First-principles data

| compound | space group | functional | volume [Å^3/atom] |
|---|---|---|---|
| Pt$_3$Al$_7$ | Im$\bar{3}$m | SevenNet-0 (machine-learned potential) | 17.1 |
| TaNiSi | F$\bar{4}$3m | r2SCAN | 14.9 |